DFT results

## trigonal Pd3P2S8 (P-3m1, no. 164), two-dimensional structure, 2-layer-thick film
DFT-r2SCAN results
electron affinity (EA): 4.7 eV

## tetragonal ordered Mg0.5Cd0.5O (P-4m2, no. 115)
PBE+D3(BJ) results
highest Gamma-point phonon wavenumber of the calculated cell: 515.2 cm^-1
formation energy referenced to the F-43m phases of CdO and MgO: 6.731 meV/atom

## Mg4CdSe5 (R3m), (11-20) surface, 6.4 Å film
AM05 results
electron affinity (EA): 3.3 eV

## MoP4 (C2/c)
DFT-PBEsol results
volume: 16 Å³ per atom

## monoclinic Sb4AsTe4Br (Cm, no. 8)
MACE-MPA-0+D3(BJ) (machine-learned potential) results
compression modulus: 33 GPa

## Ta3V2C5 (Immm)
PET-MAD-S 1.6 (machine-learned potential) results
compression modulus: 247 GPa

## monoclinic ZnCaF4 (C2/c, no. 15), neutral zinc-site vacancy, 24-site supercell
DFT-HSE06 results
calculated largest spacing between adjacent energy levels near the Fermi level: 6.957 eV
calculated energy gap between occupied and unoccupied states: 0.710 eV
total spin moment per cell: 2 μB
maximum spin magnetic moment on a single atom: 0.248 μB

## rhombohedral Sc2CSe(11-20) surface (R-3m, no. 166), 3.5-Å-thick slab
revPBE results
electron affinity (EA): 2.4 eV

## hexagonal ordered W0.5Mo0.5OS (P-6m2, no. 187), antimony-on-molybdenum substitution, biaxially strained by -1% in the ordered crystal's own (0001) plane, 1 out of 4
PET-MAD-S 1.6 (machine-learned potential) results
remark: doubtful: it includes the strain energy of another functional's geometry
substitution energy E_sub: 5.2 eV

## orthorhombic ordered Cd0.75Zn0.25Te0.5Se0.5 (Cmm2, no. 35)
DFT-PBE results
unit cell dimension a: 8.886 Å
cell parameter along the b axis: 8.944 Å
cell length c: 6.285 Å

## trigonal PdMnTe2 (P-3m1, no. 164)
DFT-PBEsol results
volume: 21 Å³ per atom

## TaNb (Cmmm)
WC results
electronic density of states near the Fermi level (within about 0.2 eV): 1.386 states/eV per atom
mean magnitude of the group velocity on the Fermi surface: 5.445 10⁵ m/s

## orthorhombic ordered TaAs0.5P0.5(100) surface (Imm2, no. 44), 10.1-Å-thick slab
DFT (LDA) results
remark: doubtful: it includes the strain energy of another functional's geometry
surface energy: 2.8 J/m2

## orthorhombic Ti4CN (F222, no. 22)
DFT-PBEsol results
electronic density of states near the Fermi level (within about 0.4 eV): 0.584 states/eV per atom
formation energy referenced to the I41/amd phases of Ti2N and Ti2C: -8.087 meV/atom

## HoBi (Fm-3m)
WC results
magnetization M: 1.9 μ_B/atom

## cubic Co(111) surface (Fm-3m, no. 225), 8.0-Å-thick slab
WC results
remark: doubtful: it includes the strain energy of another functional's geometry
surface energy: 3.1 J/m2
expt.: Co (Fm-3m): mean surface energy 2.282 J/m² (high temperature, near melting point)